crystal, space group, theory, result
CaZnGe₂O₆, C2/c, DFT (r2SCAN), non-SOC r2SCAN band gap 3.66 eV
Sc₃PtGa₃, C2/m, DFT (r2SCAN), "CIE 1976 lightness 75; CIELAB a* 0.00; CIELAB b* (+ yellow, − blue) 7; CIELAB chroma C* 7"
Sr₃Fe₂NbO₉, P-3m1, r2SCAN+U, "Fe 3d orbital occupancy per atom 5.6; iron 3d band centre (filled states only, Fermi level at zero) -6.51 eV; Nb 4d orbital occupancy per atom 2.6; niobium 4d band centre (filled states only, Fermi level at zero) -4.84 eV; O 2p orbital occupancy per atom 5.1; oxygen 2p band centre (filled states only, Fermi level at zero) -3.19 eV"
KBa₂PaSe₅, Immm, r2SCAN+rVV10, electron effective mass m* 5.10 m_0
elpasolite Cs₂NaGdF₆, -, r2SCAN shifted to the HSE06 gap, long-wavelength refractive index 1.50; high-frequency dielectric constant 2.24; n(589 nm) 1.51; Abbe number 92; photon energy at which the direct absorption coefficient reaches 1 μm⁻¹ 8.94 eV; calculated onset energy in excess of the band gap E_g 0.11 eV
BeSn₂F₆, C2/c, r2SCAN+rVV10, valence-band density-of-states effective mass 8.5 m_0; valence band effective density of states N_v at 300 K 6.2e+20 cm⁻³; ΔE(VB1–VB2) 0.00 eV
CeZrF₇, P2₁, r2SCAN+U, F 2p orbital occupancy per atom 5.5; F 2p-band center vs. VBM (occupied states) -5.72 eV
Sc₆Ir₅Cu, Cmmm, DFT (r2SCAN), reflectivity (450 nm) 33 %; reflectivity (550 nm) 51 %; reflectivity (633 nm) 59 %; reflectivity (650 nm) 61 %
Y₄PTe₃, I4/mmm, r2SCAN+rVV10, partial DOS of Y 4d states at E_F per eV and Y atom 0.66; partial DOS of P 3p states at E_F per eV and P atom 0.061; partial DOS of Te 5s states at E_F per eV and Te atom 0.006; partial DOS of Te 5p states at E_F per eV and Te atom 0.059
ordered K₀.₅Li₀.₅ZnCl₃, C2/c, r2SCAN+SOC, band gap E_g including spin-orbit coupling (r2SCAN) 4.85 eV
Sb₃SeBr₄Cl₃, P3m1, r2SCAN+rVV10, energy above the hull (EAH) 58 meV atom⁻¹; cohesive energy 2.62 eV per atom; crystallographic density D_x 4.21 g/cm^3; spin-orbit-corrected formation energy per atom -0.707 eV per atom
ZnGaSn, I4mm, DFT (r2SCAN), N(E_F) 0.37 per eV per atom